At the PBEsol level, SrCa₄CdSe₆ (C2/m, monoclinic) shows a mean electronic relative permittivity of 6.380 and a long-wavelength refractive index (mean over directions) of 2.526.

At the r2SCAN level, Ag2PbO2 (C2/c) shows a mean electronic relative permittivity of 6.838 and a long-wavelength refractive index (mean over directions) of 2.615.

At the PBEsol level, K3Na3H4F2 (Cm) shows a mean electronic relative permittivity of 2.650 and a long-wavelength refractive index (mean over directions) of 1.628.

At the SG4 level, PbN₃Cl (P2₁/m, monoclinic) (ε_[001] = +1.6%, uniaxial) shows a mean electronic relative permittivity of 5.266 and a long-wavelength refractive index (mean over directions) of 2.295.

At the r²SCAN+D3(BJ) level, Lu2O2Te (P-3m1) (remark: doubtful) shows a mean electronic relative permittivity of 6.174 and a long-wavelength refractive index (mean over directions) of 2.485.

According to r2SCAN, Rb₂AgCl₇ (I4/mmm, tetragonal) (remark: doubtful) has a mean electronic relative permittivity of 5.147 and a long-wavelength refractive index (mean over directions) of 2.269.

According to r²SCAN+D3(BJ)-ATM, BaSrC₄ (P1̄, triclinic) has a mean electronic relative permittivity of 3.372 and a long-wavelength refractive index (mean over directions) of 1.836.

According to PBEsol, Ba₂O₈I₃Br (C2, monoclinic) (remark: doubtful) has a mean electronic relative permittivity of 4.481 and a long-wavelength refractive index (mean over directions) of 2.117.

At the r2SCAN level, InGaSSe (Pmn2₁, orthorhombic) (remark: doubtful: it relaxed to a cell whose proportions differ from the given one's by over 8%) shows a mean electronic relative permittivity of 8.110 and a long-wavelength refractive index (mean over directions) of 2.848.

At the r2SCAN level, CaInAlCl2F4 (C2) shows a mean electronic relative permittivity of 2.659 and a long-wavelength refractive index (mean over directions) of 1.631.

At the LDA level, AlPOTe₃ (P1, triclinic) (remark: doubtful) shows a mean electronic relative permittivity of 8.726 and a long-wavelength refractive index (mean over directions) of 2.954.

According to PBEsol, Ga2Al3P3Sb2 (Imm2) (remark: doubtful) has a mean electronic relative permittivity of 11.40, a mean lattice thermal conductivity at 300 K of 19.25 W/(m K), a mean lattice thermal conductivity at 300 K with a single isotope of each element of 19.54 W/(m K) and a long-wavelength refractive index (mean over directions) of 3.377.